DFT results

Formula & Symmetry & Theory & Computed band gap Eg [eV] \\
\hline
tetragonal Ba1 O9 Sr2 Ti3 & P4/mmm & HSE06 & 3.3 \\
monoclinic CaSi₂O₅ & - & r²SCAN & 5.8 \\